First-principles data

gaseous MnCp(CO)2(NCMe) (name: (acetonitrile)dicarbonyl(cyclopentadienyl)manganese) was studied in ωB97M-V//ωB97X-D3(BJ), where its manganese 3d content of the orbital containing the added electron in the fragmented negative ion equals 39 %, its carbon 2p content of the orbital containing the added electron in the fragmented negative ion equals 36 %, its oxygen 2p content of the orbital containing the added electron in the fragmented negative ion equals 20 %, its fraction of the fragmented anion's excess-electron orbital lying outside the occupied free-atom shells equals 4 % and its root-mean-square (RMS) radius of the attached electron's orbital in the fragmented anion equals 1.8 angstrom.